Computed values

HSE06 on r2SCAN+rVV10 geometries predicts that HfO$_2$ in the polar orthorhombic Pca2_1 structure with Y replacing 6.25% of the cations and O vacancies on 1.56% (compensating) and 1.56% (uncompensated) of the O sites (fully relaxed Hf$_{30}$Y$_2$O$_{62}$ supercell, one special quasi-random structure) (remark: not checked against measurements) has a calculated band gap E$_g$ (counting any defect levels) of 2.23 eV.

HSE06 on r2SCAN+rVV10 geometries gives wurtzite GaN alloyed with Mg and Ta at 25% and 12.5% of the cation sites, respectively (fully relaxed Ga$_{30}$Mg$_{12}$Ta$_6$N$_{48}$ supercell, one special quasi-random structure) (remark: this method missed its lab check) a calculated band gap E$_g$ (counting any defect levels) of 2.80 eV.

DFT (PBEsol) predicts that tetragonal (P42/nmc) ZrO2 with Ti on 12.5% of the cation sites (clamped to the polar phase's (001) plane at +2% biaxial strain, in its own lowest orientation, one quasi-random Zr28Ti4O64 cell) (remark: not checked against measurements; the tetragonal cell is distorted, and is tetragonal only on average) has a calculated band gap E$_g$ (counting any defect levels) of 3.36 eV.

HSE06 on r2SCAN+rVV10 geometries predicts that O-deficient Si-doped monoclinic HfO$_2$ (P21/c), 6.25% of cations replaced by Si and 3.12% of O sites vacant without charge compensation (fully relaxed Hf$_{30}$Si$_2$O$_{62}$ supercell, one special quasi-random structure) (remark: not checked against measurements) has a calculated band gap E$_g$ (counting any defect levels) of 3.13 eV.

r2SCAN+rVV10 predicts that zinc blende AlN with Gd on 4.17% of the cation sites (stress-free, one quasi-random Al46Gd2N48 cell) (remark: the same calculation in HSE06 missed its lab check; 4f levels left out) has a calculated band gap E$_g$ (counting any defect levels) of 3.62 eV.

DFT (r2SCAN) predicts that HfO$_2$:Ce in the polar orthorhombic phase at 12.5% cation substitution, the dopants filling adjacent (010) cation planes in turn (fully relaxed Hf$_{28}$Ce$_4$O$_{64}$ supercell) (remark: not checked against measurements) has a calculated band gap E$_g$ (counting any defect levels) of 2.30 eV.

HSE06 on r2SCAN+rVV10 geometries gives Ruddlesden-Popper Sr$_2$TiO$_4$ with 2 Ti replaced by Sn per 4 formula units (lowest arrangement found, stress-free, space group Cmmm) (remark: not checked against measurements; its symmetry isn't settled) a calculated band gap E$_g$ of 4.96 eV.

rev-vdW-DF2 gives a parallel bilayer of H-MoTe2 in AbA BcB stacking (at -4% biaxial strain, sites lettered from the bottom, anions in capitals) (remark: not checked against measurements) a calculated band gap E$_g$ of 0.67 eV.

HSE06 on r2SCAN+rVV10 geometries gives antipolar ZrO$_2$ (Pbca, No. 61) with 3.12% N occupancy of the anion positions and 1.56% of the O positions unoccupied to compensate (fully relaxed Zr$_{32}$O$_{61}$N$_2$ supercell) (remark: not checked against measurements) a calculated band gap E$_g$ (counting any defect levels) of 4.56 eV.

HSE06 on r2SCAN+rVV10 geometries predicts that Al$_{0.67}$Sc$_{0.33}$N (wurtzite), Lu content 12.5% of cation sites (zero stress, one Al$_{26}$Sc$_{16}$Lu$_6$N$_{48}$ SQS supercell, best unconstrained minimum-energy path found for switching 48 f.u.) has a calculated band gap E$_g$ (at the transition state) of 2.94 eV.

HSE06 on r2SCAN+rVV10 geometries gives polar orthorhombic (space group No. 29) Hf$_{0.5}$Zr$_{0.5}$O$_2$ co-substituted with La (6.25% of cation sites) and Si (3.12% of cation sites) plus compensating O-site vacancies (1.56% of O sites) (σ = 0, Zr$_{15}$Hf$_{14}$La$_2$SiO$_{63}$ SQS (one configuration), homogeneous P reversal through Pbcm, O anions traversing the metal planes) (remark: includes an atom's hop to another site) a calculated band gap E$_g$ (at the transition state) of 5.30 eV.

r2SCAN+rVV10 gives HfO$_2$ (polar orthorhombic Pca2₁) doped with Sr on 3.12% of the cation sublattice and charge-balanced by vacancies on 1.56% of O sites ((001) growth plane, 0% biaxial strain, disorder represented by a single quasi-random Hf$_{31}$SrO$_{63}$ supercell) (remark: not checked against measurements) a calculated band gap E$_g$ (counting any defect levels) of 4.16 eV.

DFT (LDA) gives wurtzite AlN with Mg on 8.33% of the cation sites and Zr on 8.33% of the cation sites ((0001) film at -2% biaxial strain, one quasi-random Al40Mg4Zr4N48 cell) (remark: the same calculation in HSE06 missed its lab check) a calculated band gap E$_g$ (counting any defect levels) of 2.59 eV.

DD-PBE0 on r2SCAN+rVV10 geometries predicts that Al-substituted rutile TiO$_2$ (16-f.u. supercell, 2 Al_Ti, 1 oxygen vacancy) (lowest arrangement found, (101) film strained 50% of the way to the lattice of RuO2, space group P1) (remark: not checked against measurements; the rutile cell can't hold a distortion that may lower it; for one orientation of the dopants) has a calculated band gap E$_g$ of 3.32 eV.

r2SCAN+rVV10 gives the 180° domain wall on (010) in polar orthorhombic (Pca21) ZrO2 (with the tetragonal pattern reversed and the polar layers shifted by half a cell, at +2% biaxial strain across the polar axis) (remark: not checked against measurements) a calculated band gap E$_g$ (of a single domain, on the supercell's k-mesh) of 4.39 eV, a calculated band gap E$_g$ (with the walls, on the supercell's k-mesh) of 4.17 eV, a valence band maximum relative to that of a single domain of 0.05 eV and a CBM relative to the single-domain CBM of -0.17 eV.

HSE06 on r2SCAN+rVV10 geometries gives antipolar orthorhombic Hf$_{0.5}$Zr$_{0.5}$O$_2$ (Pbca) with 12.5% of the cations replaced by Al and 6.25% of the anions by F (fully relaxed Hf$_{14}$Zr$_{14}$Al$_4$O$_{60}$F$_4$ supercell, one special quasi-random structure) (remark: not checked against measurements) a calculated band gap E$_g$ (counting any defect levels) of 5.48 eV.

optB86b-vdW gives a 5-layer stack of MoS2 in AbA BcB CaC AcA CbC stacking (atomic planes listed from the bottom, A/B/C for anions and a/b/c for cations) (remark: not checked against measurements) a calculated band gap E$_g$ of 0.96 eV.

r2SCAN+rVV10 predicts that rutile TiO2 with 1 In for Ti and 1 P for Ti in 8 formula units (lowest arrangement found, stress-free, space group Cm) (remark: not checked against measurements) has a calculated band gap E$_g$ of 2.50 eV.

DFT (LDA) predicts that (Ca, Ta) co-doped layered hexagonal GaN with 33.3% Ca and 16.7% Ta on the cation sites, layers held flat (fully relaxed Ga$_{24}$Ca$_{16}$Ta$_8$N$_{48}$ supercell, one special quasi-random structure) (remark: the same calculation in HSE06 missed its lab check) has a calculated band gap E$_g$ (counting any defect levels) of 1.33 eV.

HSE06 on r2SCAN+rVV10 geometries gives Gd/Nb co-substituted HfO$_2$ (monoclinic, P21/c) with cation fractions of 6.25% and 6.25%, respectively (fully relaxed Hf$_{28}$Gd$_2$Nb$_2$O$_{64}$ supercell, one special quasi-random structure) (remark: not checked against measurements; 4f levels left out) a calculated band gap E$_g$ (counting any defect levels) of 4.56 eV.

HSE06 on r2SCAN+rVV10 geometries gives Hf$_{0.5}$Zr$_{0.5}$O$_2$ (polar orthorhombic Pca2₁) doped with Mg on 3.12% of the cation sublattice and charge-balanced by vacancies on 1.56% of O sites (film orientation (001), biaxial strain -3%, one Zr$_{16}$Hf$_{15}$MgO$_{63}$ SQS, switching path: uniform, polar ↔ spacer layer swap) a calculated band gap E$_g$ (at the transition state) of 5.43 eV.

HSE06 on r2SCAN+rVV10 geometries gives the antipolar Pbca phase of HfO$_2$ with 18.8% Ti substitution on the cation sublattice (fully relaxed Hf$_{26}$Ti$_6$O$_{64}$ supercell, one special quasi-random structure) (remark: not checked against measurements) a calculated band gap E$_g$ (counting any defect levels) of 4.30 eV.

DFT (PBEsol) predicts that rutile TiO2 with 4 Sc for Ti and 2 O vacancies in 8 formula units (lowest arrangement found, stress-free, space group P1) (remark: not checked against measurements; the rutile cell is probably only metastable) has a calculated band gap E$_g$ of 2.88 eV.

r2SCAN+rVV10 predicts that Al-substituted rutile TiO$_2$ (16-f.u. supercell, 2 Al_Ti, 1 oxygen vacancy) (most energetically favorable configuration examined, (101) film epitaxially constrained to the MoO$_2$ lattice, symmetry P1) (remark: not checked against measurements; the rutile cell can't hold a distortion that may lower it; for one orientation of the dopants) has a calculated band gap E$_g$ of 2.53 eV.

HSE06 on r2SCAN+rVV10 geometries gives P21/c Hf$_{0.5}$Zr$_{0.5}$O$_2$ with 3.12% of the cations replaced by Ba, charge-balanced by O vacancies at 1.56% site concentration (polar-phase (001) in-plane lattice, ε$_∥$ = +2%, this phase in its lowest-energy epitaxial orientation, single quasirandom Zr$_{16}$Hf$_{15}$BaO$_{63}$ supercell) (remark: not checked against measurements) a calculated band gap E$_g$ (counting any defect levels) of 5.36 eV.

r2SCAN+rVV10 predicts that polar orthorhombic (Pca21) HfO2 with Ba on 3.12% of the cation sites and compensating vacancies on 1.56% of the O sites ((001) film at 0% biaxial strain, one quasi-random Hf31BaO63 cell) (remark: not checked against measurements) has a calculated band gap E$_g$ (counting any defect levels) of 4.50 eV.

r2SCAN+rVV10 predicts that a 5-layer stack of WSe2 in AbA BaB CbC BaB AbA stacking (atomic planes listed from the bottom, A/B/C for anions and a/b/c for cations) (remark: not checked against measurements) has a calculated band gap E$_g$ of 1.24 eV.

HSE06 on r2SCAN+rVV10 geometries predicts that rutile-phase TiO$_2$ (C2/m structure, (111) layer retaining 25% of its full misfit strain on RhO$_2$) (remark: not checked against measurements; its symmetry isn't settled) has a calculated band gap E$_g$ of 3.41 eV.

DFT (LDA) predicts that Mg-doped tetragonal (P42/nmc) Hf$_{0.5}$Zr$_{0.5}$O$_2$ with Mg on 6.25% of cation sites and compensating vacancies on 3.12% of O sites (polar-phase (001) in-plane lattice, ε$_∥$ = +2%, this phase in its lowest-energy epitaxial orientation, single quasirandom Hf$_{15}$Zr$_{15}$Mg$_2$O$_{62}$ supercell) (remark: not checked against measurements; the tetragonal cell is distorted, and is tetragonal only on average) has a calculated band gap E$_g$ (counting any defect levels) of 4.03 eV.

HSE06 on r2SCAN+rVV10 geometries gives the (10$\bar{1}$0) 180° domain wall in wurtzite BeO (zigzag IDB*) (remark: not checked against measurements; small changes of the gap are unreliable) a calculated band gap E$_g$ (of a single domain, on the supercell's k-mesh) of 9.65 eV, a calculated band gap E$_g$ (with the walls, on the supercell's k-mesh) of 9.56 eV, a valence band maximum relative to that of a single domain of 0.06 eV and a CBM relative to the single-domain CBM of -0.02 eV.

HSE06 on r2SCAN+rVV10 geometries predicts that polar orthorhombic (space group No. 29) ZrO$_2$ co-substituted with Gd (6.25% of cation sites) and Ti (3.12% of cation sites) plus compensating O-site vacancies (1.56% of O sites) (σ = 0, Zr$_{29}$Gd$_2$TiO$_{63}$ SQS (one configuration), homogeneous P reversal through Pbcm, O anions traversing the metal planes) (remark: 4f levels left out) has a calculated band gap E$_g$ (at the transition state) of 4.66 eV.

HSE06 on r2SCAN+rVV10 geometries predicts that wurtzite GaN with substitutional Mg on 12.5% of cations, charge-compensated by N vacancies on 4.17% of the N sublattice (zero stress, one Ga$_{42}$Mg$_6$N$_{46}$ SQS supercell, best unconstrained minimum-energy path found for switching 48 f.u.) has a calculated band gap E$_g$ (at the transition state) of 1.49 eV.